{"formula": "Mg3GeTe", "sg": "P3m1, No. 156", "xc": "r2SCAN+rVV10", "magnetic moment [μB per atom]": 0.00}
{"formula": "LuBiCl6", "sg": "R3, No. 146", "case": "gap: HSE06, wavelength: 193, period: 100, width: 30, height: 150", "xc": "PBEsol with the gap of HSE06, with independent particles", "film's refractive index n at 193 nm": 2.20, "film's extinction coefficient k at 193 nm": 1.25}
{"formula": "NiF2", "sg": "Pbcn", "xc": "hybrid HSE06, quasi-harmonic to first order", "mean linear thermal expansion at 300 K by HSE06 [10⁻⁶/K]": 10.7, "mean linear thermal expansion from 300 to 1000 K by HSE06 [10⁻⁶/K]": 12.5, "mean Grüneisen parameter at 300 K by HSE06": 1.09, "thermal pressure coefficient at 300 K by HSE06 [MPa/K]": 3.43, "thermal expansion along a at 300 K by HSE06 [10⁻⁶/K]": 13.2, "thermal expansion along b at 300 K by HSE06 [10⁻⁶/K]": 10.6, "experiment": "NiF2 (rutile, P42/mnm): linear thermal expansion coefficient 7.2 10⁻⁶/K (in the basal plane, 298 K), Grüneisen parameter 0.883 (300 K, thermodynamic, from Hill average bulk modulus, ultrasonic pulse)"}
{"formula": "Ag2MgGeTe4", "sg": "I-42m, No. 121", "case": "temperature: 300, bands: hse06, carriers: holes, doping: 19", "xc": "strained cells' levels (r2SCAN, without spin-orbit coupling)", "holes' deformation potential [eV]": 2.0}